| Crystal | Space group | Case | Theory | Remark | Result |
|---|---|---|---|---|---|
| amorphous In-Ga-Zn oxide (In:Ga:Zn = 3:2:1) | - | O atom (bonded to 2 In, 1 Ga and 1 Zn; 3.84 Å from the defect) at an O vacancy (charge +2; the missing O was bonded to 2 In, 1 Ga and 1 Zn; nearest metals In at 2.3 Å, In at 2.3 Å, Ga at 2.3 Å, Zn at 2.4 Å and Ga at 3.6 Å) | DFT (r2SCAN) | such values missed their lab check; a learned potential made the glass; includes a lasting rearrangement of the glass | nuclear quadrupole coupling constant C_Q of ¹⁷O -3.30 MHz; asymmetry parameter of the nuclear quadrupole interaction 0.61 |
| wurtzite GaN | P63mc | Mn on Ga's site next to Sc on Ga's site, charge +1, spin 3/2, about Cs symmetry, nucleus: Mn with 4 N at 1.85 to 1.96 Å, part of the defect and with the most spin | hybrid DFT (HSE06) | transition-metal guests' couplings missed their lab check; the orbital term is left out, and may be large | ⁵⁵Mn isotropic hyperfine coupling constant -89.3 MHz; ⁵⁵Mn anisotropic hyperfine coupling b (A∥ = a + 2b) 29.1 MHz |
| reaction Cu(acac)2* → Cu(acac)* + acac* on Al-terminated θ-CuAl2(001) precovered with 5.5 C2H5 per nm² | - | 1.83 nm² cell, acac: acetylacetonate | harmonic transition-state theory on r2SCAN+rVV10//rev-vdW-DF2 | the same calculation in rev-vdW-DF2 missed its lab check on clean surfaces' barriers; the surface itself rearranges; the layer rearranges into a higher form than its reference, and a lower one may exist; an adsorbed state may be short-lived; it may split as it lands; may be too fast, as any rise to the separated fragments isn't counted | log10(k_f/s⁻¹) at 300 °C 9.0; log10(k_f/s⁻¹) at 400 °C 9.7 |
| rutile TiO2 | P42/mnm | Al on Ti's site, net spin 2 μB at charge +1 and 1 μB at charge 0 | hybrid DFT (HSE06) | depends on the cell's size; such values missed their lab check | effective phonon frequency ħΩ for charge state +1 in the +1/0 configuration coordinate diagram 24 meV; relaxation energy in charge state 0, from the equilibrium geometry of charge state +1 1.41 eV; S (q = 0, from the q = +1 geometry) 45; effective phonon frequency ħΩ for charge state 0 in the +1/0 configuration coordinate diagram 27 meV |
| pristine NiAl(110) | - | W atom (bonded to 6 Cl, and to 2 Ni and 2 Al of the surface) of intact adsorbed WCl6, areal coverage of 1.08 per square nanometer | RPBE ΔSCF on r2SCAN+rVV10 geometries | its lab check passed, but had no case like this; partly dissociated, with a bond stretched by over 18%; may be in another magnetic state; its calibration, in a metal, may not carry over; at best metastable, as a reacted form is lower; less sure for a transition metal in a compound | W 4f7/2 core-level binding energy relative to E_F (calibrated against one experimental peak) 32.57 eV |
| HfO2/SiO2/Si0.75Ge0.25(001) (channel strained to Si) | - | Hf atom (bonded to 8 O at 2.08 to 2.46 Å; 2.1 Å into the amorphous HfO2 from the SiO2/HfO2 interface nearest the channel's upper face) in a stack | PBEsol ΔSCF on HSE06 geometries | atoms' shifts narrowly missed their lab check; one small model of the interface; the alloy is an ordered stand-in; a final state kept from drawing electrons into an empty level; the frozen core made Hf's shifts 21% too large in test molecules | Hf 4f BE shift (reference: mean peak position inside the amorphous HfO2 film) 0.33 eV; initial-state Hf 4f core-level shift with respect to the average line position inside the a-HfO2 0.33 eV; final-state part of the Hf 4f CLS (vs. a-HfO2 interior mean) 0.00 eV |
| tetragonal (P42/nmc) HfO2 with Sc on 6.25% of the cation sites and H on 3.12% of the anion sites | - | stress-free, one quasi-random Hf30Sc2O62H2 cell | DFT-PBEsol | the same calculation in r2SCAN+rVV10 missed its lab check; the cell is held, and may deform if free | direction-averaged clamped-strain static permittivity 64.4; lowest principal static dielectric constant at constant strain 19.4; intermediate principal low-frequency dielectric constant at constant strain, ionic plus electronic 83.6; maximum principal value of the clamped static dielectric tensor (constant strain) 90.2 |
| a-In-Zn-O (cation ratio In:Zn = 5:1) | - | In atom (bonded to 4 O; 3.85 Å from the defect) at interstitial H (charge +1; as a hydroxyl; nearest metals In at 2.6 Å, In at 2.8 Å, In at 2.9 Å, In at 2.9 Å and In at 3.1 Å) | HSE06 on r2SCAN geometries | such values missed their lab check, which had only other elements; a learned potential made the glass | ¹¹⁵In NQCC (C_Q) 287 MHz |